Simulation summary

crystal	space group	system	theory	result	expt.
MoSc3N4	P-1, No. 2	-	r2SCAN meta-GGA	density 5.47 g/cm3; ΔE vs. competing phases -17 meV/atom; cohesive energy (E_coh) 6.40 eV per atom	-
Ni2Co3Y	P6/mmm, No. 191	-	r2SCAN meta-GGA	density 7.79 g/cm3; ΔE vs. competing phases 47 meV/atom; cohesive energy (E_coh) 4.73 eV per atom; DOS at the Fermi level 0.85 per eV per atom	-
Ce2OS2	P2_1/c, No. 14	-	r2SCAN meta-GGA	density 5.45 g/cm3; ΔE vs. competing phases -9 meV/atom; cohesive energy (E_coh) 6.25 eV per atom	-
CeSc2S4	Cmcm	-	r2SCAN meta-GGA	density 4.04 g/cm3; ΔE vs. competing phases -4 meV/atom; cohesive energy (E_coh) 5.70 eV per atom; DOS at the Fermi level 0.41 per eV per atom	-
CdBa2S3	Pnma, No. 62	-	r2SCAN+rVV10	density 4.80 g/cm3; ΔE vs. competing phases -28 meV/atom; cohesive energy (E_coh) 4.44 eV per atom	-
Bi2OS2	P4/nmm	-	r2SCAN+rVV10	density 7.63 g/cm3; ΔE vs. competing phases -5 meV/atom; cohesive energy (E_coh) 3.61 eV per atom	-
GaLi4SbO6	C2, No. 5	-	r2SCAN meta-GGA	density 4.76 g/cm3; ΔE vs. competing phases -8 meV/atom; cohesive energy (E_coh) 4.47 eV per atom	-
scandium oxyorthosilicate	P2_1/c, No. 14	-	r2SCAN meta-GGA	density 3.71 g/cm3; ΔE vs. competing phases 28 meV/atom; cohesive energy (E_coh) 6.91 eV per atom	Sc2SiO5 (monoclinic C2/c): density 3.52 g/cm³ (single crystal)
Sn2CdBeP4	I-4, No. 82	-	r2SCAN meta-GGA	density 4.44 g/cm3; ΔE vs. competing phases 28 meV/atom; cohesive energy (E_coh) 3.33 eV per atom	-
La3SCl3	Pm-3m, No. 221	-	r2SCAN+rVV10	density 4.74 g/cm3; ΔE vs. competing phases 75 meV/atom; cohesive energy (E_coh) 5.09 eV per atom; DOS at the Fermi level 0.58 per eV per atom	-
PdGeSe	P213	-	DFT-LDA	density 8.02 g/cm3; ΔE vs. competing phases 21 meV/atom; DOS at the Fermi level 0.09 per eV per atom	-
Mg2Ge3O8	P6_3mc, No. 186	-	r2SCAN meta-GGA	density 4.91 g/cm3; ΔE vs. competing phases 55 meV/atom; cohesive energy (E_coh) 5.08 eV per atom	-
AgSrTeF	P4/nmm, No. 129	-	r2SCAN+rVV10	density 6.38 g/cm3; ΔE vs. competing phases -25 meV/atom; cohesive energy (E_coh) 4.30 eV per atom	-
Rh6SrSi4	P-6m2, No. 187	-	r2SCAN meta-GGA	density 8.39 g/cm3; ΔE vs. competing phases -4 meV/atom; cohesive energy (E_coh) 5.74 eV per atom; DOS at the Fermi level 0.31 per eV per atom	-
Pb2CdSb2	R-3m, No. 166	-	r2SCAN+rVV10	density 8.63 g/cm3; cohesive energy (E_coh) 2.53 eV per atom; DOS at the Fermi level 0.53 per eV per atom	-
Sm8Sb3O8	C2/m, No. 12	-	r2SCAN meta-GGA	density 7.30 g/cm3; ΔE vs. competing phases 11 meV/atom; DOS at the Fermi level 0.06 per eV per atom	-
Sc3IrAg2	P-3m1	-	r2SCAN meta-GGA	density 8.08 g/cm3; ΔE vs. competing phases 19 meV/atom; cohesive energy (E_coh) 4.71 eV per atom; DOS at the Fermi level 0.78 per eV per atom	-
CrAlO3	R-3, No. 148	-	r2SCAN+U	density 4.62 g/cm3; ΔE vs. competing phases 12 meV/atom	-
NbTaO5	Pnma, No. 62	-	r2SCAN meta-GGA	density 4.70 g/cm3; ΔE vs. competing phases 89 meV/atom; cohesive energy (E_coh) 6.99 eV per atom	-
TiMoS3	P21/m	-	r2SCAN meta-GGA	density 4.69 g/cm3; ΔE vs. competing phases 30 meV/atom; cohesive energy (E_coh) 5.05 eV per atom; DOS at the Fermi level 0.36 per eV per atom	-
ZrSb	Cmcm, No. 63	-	rev-vdW-DF2	density 7.55 g/cm3; ΔE vs. competing phases 9 meV/atom; DOS at the Fermi level 0.71 per eV per atom	-
anti-Ruddlesden–Popper Ca4As2O	-	-	r2SCAN meta-GGA	density 3.42 g/cm3; ΔE vs. competing phases -51 meV/atom; cohesive energy (E_coh) 4.37 eV per atom	-
defect chalcopyrite cadmium thiogallate	I-4, No. 82	-	r2SCAN meta-GGA	density 3.95 g/cm3; ΔE vs. competing phases -30 meV/atom; cohesive energy (E_coh) 3.50 eV per atom	density 4.03 g/cm³ (defect chalcopyrite)
8H-silicon carbide	-	-	r2SCAN+rVV10	density 3.23 g/cm3; ΔE vs. competing phases -324 meV/atom; cohesive energy (E_coh) 6.59 eV per atom	SiC (moissanite (hexagonal), P63mc): density 3.2 g/cm³; SiC (phase not stated): cohesive energy 295 kcal/mol
BaSF	C2/m, No. 12	-	r2SCAN+rVV10	density 4.67 g/cm3; ΔE vs. competing phases -26 meV/atom; cohesive energy (E_coh) 5.05 eV per atom	-
BaCdS2	Pnma	-	r2SCAN+rVV10	density 4.95 g/cm3; ΔE vs. competing phases 13 meV/atom; cohesive energy (E_coh) 4.05 eV per atom	-
fcc germanium	-	no spin	r2SCAN meta-GGA	density 6.34 g/cm3; cohesive energy (E_coh) 3.30 eV per atom; DOS at the Fermi level 0.43 per eV per atom	Ge (Fd-3m): cohesive energy 372 kJ/mol (bulk heat of sublimation); Ge (diamond, Fd-3m): density 5.32 g/cm³ (298 K)
Co7Gd2B3	P6/mmm, No. 191	-	r2SCAN meta-GGA	density 9.04 g/cm3; ΔE vs. competing phases 38 meV/atom; cohesive energy (E_coh) 5.26 eV per atom; DOS at the Fermi level 0.47 per eV per atom	-
CoCaC	P4_2/mmc, No. 131	-	r2SCAN meta-GGA	density 3.77 g/cm3; ΔE vs. competing phases 232 meV/atom; cohesive energy (E_coh) 4.73 eV per atom; DOS at the Fermi level 0.03 per eV per atom	-
TaMnLaCaO6	Pc, No. 7	-	r2SCAN meta-GGA	density 6.64 g/cm3; cohesive energy (E_coh) 6.60 eV per atom	-
foordite (tin niobate)	-	-	r2SCAN meta-GGA	density 5.67 g/cm3; ΔE vs. competing phases -29 meV/atom; cohesive energy (E_coh) 6.27 eV per atom	-
Nb2TiZnO8	C2/c, No. 15	-	r2SCAN meta-GGA	density 5.35 g/cm3; ΔE vs. competing phases 5 meV/atom; cohesive energy (E_coh) 6.29 eV per atom	-